Simulation summary

crystal & space group & case & theory & remark & result & experimental value \\
\hline
SnMg3O & Pm-3m & on the lattice of Mg3GeO & DFT-r2SCAN & - & lowest ω_opt(Γ) (< 0 if imaginary) 193.5 cm^-1 & - \\
SnGe & Pmma & - & WC & - & density of electronic states g(E) within roughly 0.2 eV on either side of the Fermi level 0.103 states/eV per atom & - \\
ZnCaPH & R-3m & - & DFT-r2SCAN & - & volume 16.6 Å³/atom & - \\
BaAu2SiSe4 & I222 & - & DFT-r2SCAN & - & a-axis lattice constant 6.610 Å; b-axis lattice constant 8.091 Å; c-axis length 8.331 Å; crystal density 6.524 g/cm³; average distance from each atom to its closest neighbor 2.475 Å & - \\
B5N2P2Sb & R3m & - & DFT-HSE06 & doubtful & density of electronic states g(E) within roughly 0.2 eV on either side of the Fermi level 0.097 states/eV per atom & - \\
Y2VIr3 & R-3m & - & PBEsol+DMFT & - & theoretical E_gap 0.00 eV & - \\
ScLuCCl2 & P2/m & - & optB88-vdW & - & electron band mass 0.54 mₑ & - \\
CaSr3N4H2 & P1 & - & DFT-PBEsol & - & density of electronic states g(E) within roughly 0.4 eV on either side of the Fermi level 0.381 states/eV per atom; Voigt–Reuss–Hill shear modulus 22.68 GPa; polycrystalline Young's modulus (Hill) 58.09 GPa; max. Γ phonon freq. (computed cell) 1292 cm^-1; ΔH_mix relative to Sr2N2H (C2/c) and Ca2N2H (C2/c) 5.451 meV per atom; Poisson's ratio (Voigt–Reuss–Hill average) 0.281 & - \\
YCu4Al & F-43m & - & DFT-r2SCAN & - & crystal density 6.977 g/cm³; average distance from each atom to its closest neighbor 2.628 Å; a-axis lattice constant 7.063 Å; mean Y-site bond distance (CN = 16) 2.962 Å & - \\
Re3Se4Te2 & P-3m1 & - & r2SCAN+rVV10 & - & magnetic moment per atom 0.47 μB/atom & - \\
GaAu3Ba2 & Pmm2 & - & BEEF-vdW & - & formation enthalpy -0.73 eV per atom & - \\
CuAl2-type Ta2Ni & I4/mcm & +2% biaxial strain in the (100) plane & rev-vdW-DF2 & - & theoretical E_gap 0.00 eV & unstrained Ta2Ni (C16, I4/mcm): band gap 0 eV (a metal, no gap) \\
InPdCoSc & F-43m & - & r2SCAN+rVV10 & - & theoretical E_gap 0.00 eV & - \\
Cd2SrF6 & P-31m & - & vdW-DF-cx & - & electron band mass 0.54 mₑ & - \\
InCuHf & P63/mmc & - & DFT-HSE06 & - & theoretical E_gap 0.00 eV & - \\
Al2AuS3I & Cm & - & DFT-PBEsol & - & formation enthalpy -0.75 eV per atom & - \\
TaTlF6 & R-3m & - & DFT-HSE06 & - & volume 18.6 Å³/atom & - \\
ZrKCs2OBr5 & I4mm & - & DFT-r2SCAN & - & formation enthalpy -2.20 eV per atom & - \\
ZnLiCsF6 & P312 & - & DFT (LDA) & doubtful: it relaxed to a cell whose proportions differ from the given one's by over 8% & lowest ω_opt(Γ) (< 0 if imaginary) 77.26 cm^-1 & - \\
Cs2SiS3 & C2/m & -1.5% uniaxial strain along [010] & SCAN0 & - & theoretical E_gap 4.97 eV & - \\
GeBi2S4 & R-3m & at 1.5 GPa & DFT (LDA) & - & lowest ω_opt(Γ) (< 0 if imaginary) 41.22 cm^-1 & - \\
Tl2PdF6 & Fm-3m & -0.75% uniaxial strain along [110] & DFT-r2SCAN & - & lowest ω_opt(Γ) (< 0 if imaginary) 43.97 cm^-1; orientationally averaged electronic relative permittivity εr,∞ 2.986; polarization-averaged long-wavelength refractive index 1.728 & - \\
Sr2SbAs5 & Cm & - & r2SCAN+D3(BJ) & - & ΔH_mix relative to SrSb3 (C2/m) and SrAs3 (C2/m) 5.441 meV per atom & - \\
ZrTi2S4Se2 & P3m1 & -1% biaxial strain in the (0001) plane & DFT-r2SCAN & - & density of electronic states g(E) within roughly 0.2 eV on either side of the Fermi level 0.126 states/eV per atom & - \\
Si2SO3 & C2 & - & DFT-r2SCAN & - & orientationally averaged electronic relative permittivity εr,∞ 2.739; polarization-averaged long-wavelength refractive index 1.655 & - \\
Mg3Y6Cu2Ni & Cmmm & - & DFT-r2SCAN & - & crystal density 4.544 g/cm³; average distance from each atom to its closest neighbor 3.046 Å; a-axis lattice constant 4.920 Å; b-axis lattice constant 14.75 Å; c-axis length 7.979 Å; average distance from Cu to its 8 nearest neighbors 2.971 Å & - \\
AgAuCl6 & P312 & - & SCAN+rVV10 & - & volume 22.9 Å³/atom & - \\
CsNaMg2As2 & P4mm & - & DFT (LDA) & - & lowest ω_opt(Γ) (< 0 if imaginary) 64.35 cm^-1 & - \\
HfTaZn & Fmmm & - & MACE-MPA-0 (machine-learned potential) & - & Voigt–Reuss–Hill shear modulus 34.42 GPa; polycrystalline Young's modulus (Hill) 95.14 GPa; Poisson's ratio (Voigt–Reuss–Hill average) 0.382; speed of sound (longitudinal, polycrystalline) 3.689 km s⁻¹; vt (polycrystal) 1.613 km s⁻¹; θD from elastic constants 207.8 K & - \\
MgAg2SiSe4 & I-4 & on the lattice of MgAg2SiS4 & AK13 & - & theoretical E_gap 2.90 eV & - \\
HfSnSi2O8 & C2/m & - & HSE06+BSE & - & index of refraction n at a wavelength of 589 nm accounting for electron-hole attraction 1.984 & - \\
NiRhHg2Mg2 & C2 & - & DFT-PBEsol & - & formation enthalpy -0.21 eV per atom & - \\